formula & symmetry & case & theory & remark & result \\
\hline
Ba2Ca4Bi3F2 & I4/mmm, no. 139 & neutral vacancy on the bismuth sublattice (V_Bi) (9-fold site), 33-atom cell, from the pure elements & MACE-MPA-0 (machine-learned potential) & - & ΔE_f 3.66 eV \\
BaSr3Sb2O & I4mm, no. 107 & - & HISS & - & calculated lowest direct bandgap 1.605 eV \\
Zr2B & C2/m, no. 12 & - & PBEsol & - & atomic volume 16.4 Å³ per atom \\
AgAu3Hg2O8 & P-1 & - & HSE12 & - & calculated energy band gap 2.21 eV \\
ordered Pt3Ge1.5Si0.5 & Amm2, no. 38 & - & PET-OMat-S (machine-learned potential) & - & atomic volume 16.2 Å³ per atom \\
CaRhCoP2 & I-4m2, no. 119 & (100)-oriented surface, 7.8 Å film & HSE06 & doubtful: it includes the strain energy of another functional's geometry & surface formation energy 1.45 J/m2 \\
Ag2TeSe4 & Pbam & Nb substituting for Te, 1 in 4 & r²SCAN & - & density of states N(E) averaged over approximately E_F ± 0.4 eV 0.459 states/eV per atom \\
ordered Hf0.5Ti0.5Se2 & Imma, no. 74 & (110)-oriented surface, 7.7 Å film & r²SCAN & - & calculated lowest direct bandgap 0.323 eV \\
cadmium stannate & Pbam, no. 55 & nickel atom occupying a tin lattice site (Ni_Sn), 1 in 4 & GAM & doubtful: it includes the strain energy of another functional's geometry & substitution energy E_sub 4.71 eV \\
Sr4IrPd & C2/c & (001) surface, 6.4 Å film & r²SCAN+SOC & doubtful: it includes the strain energy of another functional's geometry & surface formation energy 0.35 J/m2 \\
Mn4CuAl5 & P4/mmm, no. 123 & - & PBEsol & - & calculated energy band gap 0.00 eV \\
Nb2MoSe2Te4 & P3m1 & S substituting for Te (site 3 of 4), 1 in 16 & optB88-vdW & doubtful: the cells may differ in a second way, such as a distortion that only some of them made, so their differences needn't come from the stated change & density of states N(E) averaged over approximately E_F ± 0.4 eV 0.606 states/eV per atom \\